Crystal, Symmetry, Functional, Hole-band spin splitting [meV], Valence-band spin-splitting coefficient α [eV Å], CB spin splitting [meV], SOC-induced spin-splitting parameter α (conduction band) [eV Å]
ZnSrAsCl, "R-3m, No. 166", r2SCAN + SOC, 0.00, 0.00, 0.00, 0.00